compound & symmetry & theory & formation energy referenced to the Cm phases of AgGeSiP3 and AgSnSiP3 [meV/atom] \\
\hline
SnAg2GeSi2P6 & #1 & HSE06 hybrid DFT & 3.302 \\